DFT results

crystal & symmetry & system & expt. & theory & remark & result \\
\hline
tetragonal Cu5 Ni1 Sn2 & I4/mmm & - & - & GGA-PBEsol & - & V/N 13.5 Å^3/atom \\
orthorhombic As1 Ga2 In1 N2 & Imm2 & - & - & GGA-PBEsol & - & theoretical VBM–CBM gap 0.00 eV \\
Ba2RuSnO6 & P4/mmm & - & - & r2SCAN meta-GGA & doubtful & Debye temperature from elastic wave velocities 516.1 K \\
cubic In1 Li1 Pt1 Zr1 & F4̄3m & - & - & HLE16 & doubtful & ⟨ε∞⟩ 24.08; directionally averaged long-wavelength refractive index 4.907 \\
rhombohedral C2 Nb3 & R3̄c & - & - & PET-OMAD-S (machine-learned potential) & - & frequency of the lowest Γ-point optical mode (negative values denote imaginary frequencies) 170.0 1/cm \\
tetragonal Br2 Cl1 In2 Na1 & I4/mmm & - & - & GGA-PBEsol & doubtful: the cell is unstable against strain in DFT & C11 28.02 GPa; C12 21.64 GPa; C13 7.67 GPa; C33 33.49 GPa; C44 -7.16 GPa \\
trigonal Si1 Te3 Tl1 & P3̄1m & - & - & r2SCAN+rVV10 & - & crystal density 6.479 g/cm³; average nearest-neighbor distance 2.593 Å; unit cell dimension a 7.184 Å; cell length c 7.055 Å; average of the 6 shortest interatomic distances from the Tl site 3.113 Å \\
Y6Al2N & Fm-3m & - & - & SevenNet-l3i5 (machine-learned potential) & - & formation energy from the elements -0.65 eV atom⁻¹ \\
hexagonal Ga₂S₃ & P6₁ & - & Ga2S3 (β, monoclinic, Cc): size of the birefringence = 0.0239 (single crystal); Ga2S3 (γ, F-43m): electronic permittivity = 5.8 (298 K, infrared reflectivity) & GGA-PBEsol & - & frequency of the lowest Γ-point optical mode (negative values denote imaginary frequencies) 42.55 1/cm; ⟨ε∞⟩ 6.287; directionally averaged long-wavelength refractive index 2.507; signed birefringence (nε − nω) 0.042 \\
monoclinic As2 Se3 & C2/m & uniaxial [100] strain of +3% & unstrained As2 Se3 (phase not stated): smallest direct gap = 2.0 eV (single crystal, 300 K, optical absorption) & HISS & - & theoretical smallest valence-to-conduction band gap at the same k-point 1.396 eV \\
tetragonal Ag2 Be1 S4 Ti1 & I4̄2m & - & - & GGA-PBEsol & without LO-TO splitting & maximum zone-center phonon frequency (no LO-TO splitting) 478 1/cm \\
cubic Au1 Hf1 Mo1 Zr1 & F4̄3m & - & - & HSE06 hybrid DFT & - & formation energy from the elements -0.24 eV atom⁻¹ \\
rhombohedral P4 S1 Sc4 Zn1 & R3m & - & - & r2SCAN meta-GGA & - & effective mass of electrons 4.19 m_0 \\
tetragonal Au2 Zn1 & I4/mmm & - & - & HSE06 hybrid DFT & without LO-TO splitting & maximum zone-center phonon frequency (no LO-TO splitting) 168 1/cm \\
tetragonal Cd1 Mg1 S2 & I4̄2d & - & - & HSE06 hybrid DFT & - & theoretical smallest valence-to-conduction band gap at the same k-point 3.248 eV \\
hexagonal Al3 Pd2 Pt1 Zr3 & P6̄2m & - & - & optB88-vdW & - & formation energy from the elements -0.87 eV atom⁻¹ \\
monoclinic In1 K1 O6 Si2 & C2/c & - & - & HSE06 hybrid DFT & - & formation energy from the elements -2.47 eV atom⁻¹ \\
tetragonal Al4 Ge1 Ir5 & P4/mmm & uniaxial [110] strain of +2% & - & r2SCAN meta-GGA & - & V/N 13.7 Å^3/atom \\
tetragonal Co1 Ta2 & I4/mcm & - & - & EAM (force field) & - & frequency of the lowest Γ-point optical mode (negative values denote imaginary frequencies) 68.15 1/cm \\
cubic Ca4 S3 Se1 & Pm3̄m & - & - & r2SCAN meta-GGA & - & frequency of the lowest Γ-point optical mode (negative values denote imaginary frequencies) 103.0 1/cm; directionally averaged lattice thermal conductivity κL at room temperature 14.59 W/(m K); average κL at room temperature (isotopically pure) 15.29 W/(m K) \\
L12 Ni₃In & - & uniaxial [001] strain of -1.2% & - & MACE-MPA-0 (machine-learned potential) & without LO-TO splitting & maximum zone-center phonon frequency (no LO-TO splitting) 234 1/cm \\
rhombohedral Mg1 S3 Sn1 & R3̄ & - & - & DFT-LDA & - & hole eff. mass (directional harmonic avg.) 0.768 m_0 \\
orthorhombic Br3 Cl1 Cs2 Pd1 & Amm2 & - & - & GGA-PBEsol & - & static dielectric constant 5.2 \\
monoclinic Cd1 Cu2 S1 Se3 Si1 & Cm & - & - & PBE0 & - & theoretical VBM–CBM gap 2.36 eV \\
SnSi3O8 & P-4 & - & - & r2SCAN meta-GGA & - & V/N 16.1 Å^3/atom \\
tetragonal Al1 K2 Te4 Tl1 & I4̄2m & - & - & DFT-LDA & - & theoretical VBM–CBM gap 0.58 eV \\
trigonal Cl6 Cs1 Mn1 Sc1 & P312 & - & - & MACE-MPA-0 (machine-learned potential) & - & formation energy from the elements -1.91 eV atom⁻¹ \\
tetragonal Ca1 Zn4 & I4/mmm & in the unit cell of CaAl₄ & - & PBEsol+D3 & - & density of states within about 0.2 eV of the Fermi energy 0.527 states/eV per atom \\
SrZrAs2O8 & C2/m & - & - & GGA-PBEsol & - & V/N 15.0 Å^3/atom \\
HfAu & P4/mmm & - & - & PBEsol+SOC & - & V/N 18.5 Å^3/atom \\
CdSnF6 & P312 & - & - & QSGW & - & theoretical VBM–CBM gap 9.52 eV \\
monoclinic Mg2 N4 Ta1 Zr1 & P2/m & - & - & GGA-PBEsol & - & formation energy from the elements -1.35 eV atom⁻¹ \\